{"compound": "P42/nmc-phase ZrO2 whose cation sites are 3.12% Ca and whose O sites are 1.56% vacant, the vacancies compensating the dopant", "system": "fully relaxed Zr31CaO63 supercell, one special quasi-random structure", "method": "LDA", "remark": "the same calculation in r2SCAN+rVV10 missed its lab check", "direction-averaged clamped-strain static permittivity": 38.5, "smallest principal value of εr^S (static)": 21.6, "second-largest principal static permittivity at constant strain": 46.0, "ε_max^S (static, largest principal value)": 48.0}
{"compound": "O vacancy near the interface of La-doped HfO2/SiO2 on Si(001)", "system": "1.8 Å into the amorphous HfO2 from interface 2, the first interface of SiO2 with HfO2, total charge +1, reaction: H in the O vacancy → the vacancy + H on a nearby anion", "method": "r²SCAN + harmonic transition-state theory", "remark": "one path at one site in one model; only H's modes are counted; no tunnelling; not checked against measurements", "forward-rate isotope ratio, H over D, at T = 125 °C": 1.0, "forward-rate isotope ratio, H over D, at T = 400 °C": 1.2}
{"compound": "anatase TiO2", "space_group": "I41/amd", "system": "interstitial Mn", "method": "r2SCAN", "QTAIM charge of the Mn atom with the defect in the +6 charge state [e]": 2.03, "QTAIM charge of the Mn atom with the defect in the +5 charge state [e]": 2.02, "QTAIM charge of the Mn atom with the defect in the +4 charge state [e]": 1.94, "QTAIM charge of the Mn atom with the defect in the +3 charge state [e]": 1.75, "QTAIM charge of the Mn atom with the defect in the +2 charge state [e]": 1.57}
{"compound": "Pca2₁ HfO2 with 3.12% Te on the cation sites", "system": "no applied stress, Hf31TeO64 quasirandom supercell (one configuration), homogeneous reversal via polar-spacer layer interchange", "method": "PBEsol", "remark": "the same calculation in r2SCAN+rVV10 missed its lab check; real films switch at far lower fields", "Ec (intrinsic, max. path slope, forward) [MV/cm]": 16.0, "intrinsic coercive field for backward switching, from the steepest slope of the energy path [MV/cm]": 16.0}